wet-etch step in which NH₃ in water breaks the Ti-O bond of the TiO₂ cluster model Ti(OH)₃-OTi(OH)₃, 3 additional explicit waters, etchant concentration 1 mol/L, via initial coordination of the entering group to the metal
functional: r2SCAN-D4/SMD//B3LYP-D4
remark: this method missed its lab check; includes the metal's uptake of water; the metal may hold too few waters; forms with a further bridge, which can be much lower, were left out
G_rel of the intermediate after coordination of a new non-water ligand to the metal and before bond cleavage (25 °C, reference: separated reactants): 1.8 kJ mol⁻¹
ΔG_TS2 relative to the free reactants (Ti-O breaking, T = 25 °C): 36.6 kJ mol⁻¹

wet-chemical oxidation of the Si-H bond in a SiH(SiH₃)F-H cluster representing silicon by aqueous HO₂⁻, 3 additional explicit water molecules, 1 M etchant, stepwise oxidation
functional: PBE0-D3(BJ)/SMD//B3LYP-D4
remark: this method missed its lab check
free energy ΔG of the reaction intermediate referenced to infinitely separated reactants (adduct, 25 °C): -29.2 kJ mol⁻¹
G(TS2) − G(separated reactants) for H–O bond making, Si–H and O–O bond breaking and H transfer at 25 °C: 20.2 kJ mol⁻¹
Gibbs free energy of the product complex relative to the separated reactants at 25 °C: -449.9 kJ mol⁻¹

V–O bond cleavage in VO(OH)₂-OVO(OH)₂ (a cluster model of V₂O₅) by F⁻ in aqueous solution, 3 additional explicit waters, etchant concentration 1 mol/L, via initial coordination of the entering group to the metal
functional: PBE0-D3(BJ)/SMD//B3LYP-D4
remark: this method missed its lab check; includes the metal's uptake of water; the metal may hold too few waters; forms with a further bridge, which can be much lower, were left out
G_rel of the intermediate after coordination of a new non-water ligand to the metal and before bond cleavage (25 °C, reference: separated reactants): -30.1 kJ mol⁻¹
Gibbs free energy of the product complex relative to the separated reactants at 25 °C: -7.2 kJ mol⁻¹

the aqueous oxidation of the Ga-P bond of Ga(OH)2(H2O)-PH2 (a cluster model of GaP) by Cl2, 3 further explicit waters, etchant at 1 mol/L, multistep oxidation
functional: r2SCAN-D4/SMD//B3LYP-D4
remark: this method missed its lab check; includes the metal's uptake of water; the metal may hold too few waters
Gibbs energy of the intermediate relative to the separated reactants (with the bond whole and no new group other than water on the metal after the oxidant has split, 25 °C): -228.3 kJ/mol

Si-H bond oxidation by H₂SO₅ in water, with the Si(OSiH₃)₂(SiH₃)-H cluster representing silicon's native oxide, stepwise oxidation by 1 molar preassociated etchant with 3 added explicit waters
functional: LC-ωPBE-D3(BJ)/SMD//B3LYP-D4
remark: this method missed its lab check; a structure keeps a stray imaginary mode
free energy ΔG of the reaction intermediate referenced to infinitely separated reactants (adduct, 25 °C): 61.2 kJ mol⁻¹

rupture of the Si–Si bond in Si(SiH₃)₂F-SiH₃ (a cluster representing silicon) on acid hydrolysis with H₃O⁺ in aqueous medium, 3 additional explicit H₂O, etchant at 1 mol L⁻¹, associative reaction path
functional: r2SCAN-D4/SMD//B3LYP-D4
remark: this method missed its lab check; a structure keeps a stray imaginary mode; probably too high, as the hydronium must stay beside the bond
free energy ΔG of the reaction intermediate referenced to infinitely separated reactants (adduct, 25 °C): 98.0 kJ mol⁻¹